When pyrochlore Er₂Mn₂O₇ (transition: Curie) is calculated with r2SCAN+U fit to orders, Monte Carlo, the Curie temperature from exchange parameters fitted to energies of magnetic configurations is 55 K. Measurements on Er2Mn2O7 (Fd-3m) find a Curie temperature of 34.5 K (cubic pyrochlore).
When Cl1 Cr1 S1 (#88) is calculated with r2SCAN+rVV10 fit to orders, Monte Carlo, the Curie temperature from exchange parameters fitted to energies of magnetic configurations is 104 K.
When La2W2O7 (I41/a) (transition: Curie) is calculated with r2SCAN+U fit to orders, Monte Carlo, the Curie temperature from exchange parameters fitted to energies of magnetic configurations is 152 K.
When Cd2 Fe2 S10 Zn5 (#28) (transition: Curie) is calculated with r2SCAN+rVV10 fit to orders, Monte Carlo, the Curie temperature from exchange parameters fitted to energies of magnetic configurations is 374 K.
When Cr1 K1 Se2 (#166) is calculated with r2SCAN+rVV10 fit to orders, Monte Carlo, the Curie temperature from exchange parameters fitted to energies of magnetic configurations is 110 K.
We ran r2SCAN fit to orders, Monte Carlo on Fe3 Ga1 O6 (#143) (transition: Curie) and found that its Curie temperature from exchange parameters fitted to energies of magnetic configurations is 979 K.
We ran r2SCAN+U fit to orders, Monte Carlo on Fe2 Ga1 O6 V1 (#146) (transition: Curie) and found that its Curie temperature from exchange parameters fitted to energies of magnetic configurations is 346 K.
When Cr1 I1 Te1 (#109) is calculated with r2SCAN+rVV10 fit to orders, Monte Carlo, the Curie temperature from exchange parameters fitted to energies of magnetic configurations is 278 K.